First-principles data

| Crystal | Symmetry | System | Theory | Result |
|---|---|---|---|---|
| Mn2Cu3Si | P6_3/mmc | - | r2SCAN | mass density 7.09 g cm⁻³; signed distance to the hull of all other phases (positive above) -10 meV atom⁻¹; E_coh per atom 3.99 eV per atom; total DOS at the Fermi energy 0.36 per eV per atom |
| SnGeO3 | R-3 | - | HSE06+D3 | calculated minimum direct band gap 3.86 eV; mass density 5.60 g cm⁻³; signed distance to the hull of all other phases (positive above) 20 meV atom⁻¹ |
| RbAu(IO3)4 | C2 | - | r2SCAN | magnetic moment per atom 0.00 μB/atom |
| CePa4 | P4/nmm | (001) surface | r2SCAN | workfunction 2.92 eV |
| WFeP2 | P6_3/mmc | - | r2SCAN | mean atomic volume 13.4 Å^3/atom |
| LaSmThAl6 | P6mm | - | PBEsol | enthalpy of formation -0.45 eV per atom |
| RhOF | P2_1/c | (111) slab | r2SCAN | surface energy per unit area 1.14 J m⁻² |
| Be2SiO4 (beryllium orthosilicate) | P2_1/c | - | DD-r2SCANH | DD-r2SCANH minimum direct gap minus fundamental gap 0.37 eV |
| Rb2Cu7Te2S4 | Cmm2 | - | r2SCAN | mass density 5.39 g cm⁻³; signed distance to the hull of all other phases (positive above) 15 meV atom⁻¹; E_coh per atom 3.50 eV per atom; total DOS at the Fermi energy 0.38 per eV per atom |
| KLaPtO4 | P-421m | - | r2SCAN | mean atomic volume 14.9 Å^3/atom |
| Ni2TiAl | Fm-3m | - | r2SCAN | enthalpy of formation -0.64 eV per atom |
| CaHPO4 (dibasic calcium phosphate) | Cc | - | PBEsol | magnetic moment per atom 0.00 μB/atom |